Computed values

[r2SCAN+U] Mg2ZnNpO6 (space group R3): formation energy per atom = -2.69 eV per atom
[DFT-r2SCAN] La2Ni3AgGe4 (space group P-4m2): interband contribution to ε_2 at 3 eV = 11, interband contribution to ε_2 at 5 eV = 9.2
[DFT-HSE06] C13H11CuN3O2S (space group P-1): magnitude of the largest Cu magnetic moment within atomic spheres = 0.75 μ_B
[DFT-r2SCAN] monoclinic Rb2KYF6: elastic modulus c44 = 13.2 GPa, elastic modulus c55 = 10.9 GPa, elastic modulus c66 = 16.6 GPa, elastic modulus c15 = 0.5 GPa, elastic modulus c25 = -2.2 GPa, elastic modulus c35 = 3.5 GPa
[r2SCAN+U] Na2Cu2B12O21 (space group C2/c): magnetic moment per atom = 0.00 μB per atom
[r2SCAN+U+rVV10] LiTl2MnBr5 (space group Cmc21): modulus of the Mn atomic spin moment with SO coupling = 4.55 μ_B
[DFT-r2SCAN] CrP (space group P6_3/mmc): mean Bader effective charge Q_B of Cr = 1.08 e, mean Bader effective charge Q_B of P = -1.08 e
[DFT-r2SCAN] Cs3IrF7 (space group P4/mbm): electron density-of-states effective mass = 11 m_0, effective conduction band density of states (300 K) = 9.5e+20 cm⁻³, energy offset of the next same-spin conduction band = 0.00 eV, opposite-spin CB edge relative to the overall CB minimum = 2.83 eV, hole density-of-states effective mass = 16 m_0, N_v at room temperature = 1.6e+21 cm⁻³
[DFT-r2SCAN] SrNiRhAs2 (space group P4/nmm): interband contribution to ε_2 at 3 eV = 11, interband contribution to ε_2 at 5 eV = 7.1
[DFT-r2SCAN] ScIr4B4 (space group P4_2/nmc): formation energy per atom = -0.49 eV per atom
[r2SCAN+U] Zn2NiV3O8 (space group C2): conduction-band effective mass along the bc-plane normal = 7.4 m_0
[DFT-r2SCAN] LaCo2Zn3 (space group Pmma): largest local spin moment inside an integration sphere = 1.60 μ_B